Calculated properties

Formula; Symmetry; System; Method; Remark; Result
free-standing (001) slab of tetragonal (P42/nmc) Hf0.5Zr0.5O2 with 8 cation layers; -; indexing cell: 3.6 × 3.6 × 5.2 Å, cation order: alternating Hf/Zr planes, H2O coverage: 2 per 26 Å² cell on each face; one-shot HSE06 on r2SCAN+rVV10 orbitals and geometries; not checked against measurements; energy of the parent bulk crystal relative to the bulk monoclinic (P21/c) phase 125.5 meV per cation
Ru(0001), with a quarter layer of O in hcp hollows (2×2); -; "band of the in-plane vibration of H bonded to three Ru (the lower in wavenumber of 2 such; one mode per cell) at the reacting site after the step MeOH → OMe* + H* (MeOH dissociates at a bond to H), 1.0 nm² cell"; r2SCAN+rVV10; "such values missed their lab check in r2SCAN+rVV10; the product may have lower forms"; "harmonic frequency 723 1/cm; harmonic vibrational frequency upon H-to-D isotopic substitution 512 1/cm"
fluorinated monoclinic HfO2(-111), with 18.3 F per nm²; -; W atom (bonded to 6 F) of intact adsorbed WF6, coverage 0.76 per nm²; HSE06 ΔSCF on r2SCAN+rVV10 geometries; "not checked against measurements; the surface is metastable, as it has a lower form; a bond of the surface opens; less sure, as electrons probably drifted into a level that the hole pulls down; less sure for a transition metal in a compound"; tungsten 4f7/2 core-electron binding energy shift (ΔCEBE) from W bonded to 6 F in gaseous WF6 -0.08 eV
hydroxylated wurtzite ZnO(0001) (5.6 bridging OH/nm²); -; "surface O atom (bonded to H and Zn, and to In of the adsorbate; 0.4 Å above the adsorbate-free surface's top heavy atom) beside the adsorbed product of the step O-H* + O-InMe2* → (O)2InMe* + CH4 (earlier: InMe3 binds at O-H and loses Me as CH4), adsorbed at an areal density of 0.92/nm²"; HSE06 ΔSCF on r2SCAN+rVV10 geometries; "its lab check passed, but had no case like this; the slab has an unscreened polarization field; the slab's own field lowers the top's lines by roughly 0.2 eV against the substrate's; the product may have lower forms"; "BE(O 1s) relative to E_vac of the surface prior to adsorption (single-line experimental calibration) 534.53 eV; O 1s binding energy shift relative to the substrate peak 1.42 eV"
hydroxyl-covered monoclinic ZrO2(-111) with a bridging OH density of 4.5 × 10¹⁴ cm⁻²; -; "C atom (bonded to 3 H and Pt; one of 3 alike) of intact adsorbed Pt(MeCp)Me3, adsorbed at an areal density of 0.75/nm²"; r2SCAN ΔSCF on r2SCAN+rVV10 geometries; its lab check passed, but had no case like this; BE(C 1s) relative to E_vac of the surface prior to adsorption (single-line experimental calibration) 288.70 eV
regular Hf atom (as a self-trapping site) near the interface of amorphous HfO2 on amorphous InGaZn4O7; -; a-HfO2 side, 0.6 Å from interface 1, site with 5 O nearest neighbors; HISS; "one site in one model; shallow levels aren't counted"; stable charge state across the a-InGaZn4O7 band gap 0.00 e
aluminium nitride (AlN); P63mc, no. 186; (11-22)-oriented surface, wurtzite structure, 18.4 Å slab, relaxed in the 1×1 cell, a corrugated cut whose sides interlock by 0.31 Å, with Al outermost on one side and N on the other; r2SCAN; "may depend on the slab's thickness; on a k-mesh that may miss the band edges"; computed slab band gap including surface states 0.00 eV
hydroxylated rutile SnO2(110) with 4.7 on-top OH and 4.7 bridging OH per square nanometre; -; "reaction O-GaCl2* + H2O → O-GaCl(OH)* + HCl (co-reactant's ligand exchange; following O-H* + GaCl3 → O-GaCl2* + HCl; the grafted Ga is bonded to one O and one OH of the surface), in-plane supercell area 1.29 nm²"; RPBE//r2SCAN+rVV10; "not checked against measurements; sensitive to the slab's thickness"; "energy of adsorption before reaction, with negative values for bound states -0.32 eV; energy of reaction between isolated reactants and isolated products 0.41 eV; reaction energy at the most stable site found, from separated reactants to separated products 0.28 eV; energy change from separated reactants to products still adsorbed on the surface 0.50 eV; E_des of the gaseous product -0.09 eV"